First-principles data

With r²SCAN+rVV10, we obtain for monoclinic RaRbAsS$_4$ (space group P2$_1$/m, monoclinic) an average QTAIM charge of Rb of 0.85 e, an average QTAIM charge of Ra of 1.55 e, an average QTAIM charge of As of 1.18 e and an average QTAIM charge of S of -0.89 e. With r2SCAN, we obtain for tetragonal AgRuSc$_4$ (space group P4/mmm, tetragonal) an average QTAIM charge of Sc of 0.97 e, an average QTAIM charge of Ru of -2.28 e and an average QTAIM charge of Ag of -1.61 e. Calculations on La2Pd4Zn5 (space group Fmmm) with r2SCAN yield an average QTAIM charge of La of 1.54 e, an average QTAIM charge of Pd of -0.84 e and an average QTAIM charge of Zn of 0.05 e. With r2SCAN, we obtain for trigonal Sn$_7$CuZr$_{10}$ (space group P-31m, trigonal) an average QTAIM charge of Zr of 1.14 e, an average QTAIM charge of Cu of -1.06 e and an average QTAIM charge of Sn of -1.48 e.